Calculated properties

| Formula | Space group | Theory | Bulk modulus [GPa] |
|---|---|---|---|
| plutonium iridium boride PuIr3B2 | P6/mmm, hexagonal | DFT-r2SCAN | 262 |
| copper cadmium oxide Cu2CdO3 | Pmmn, orthorhombic | DFT-r2SCAN | 79 |